[HSE06] CuNb2C (R-3m): energy of formation = -0.32 eV per atom
[PET-OMAD-S (machine-learned potential)] ZnHgS2 (P3m1): energy of formation = -0.47 eV per atom
[HSE06] Al2Co (Fm-3m): energy of formation = -0.08 eV per atom
[rSCAN] NbAgCu4 (F-43m) (remark: doubtful: it includes the strain energy of another functional's geometry): energy of formation = 0.11 eV per atom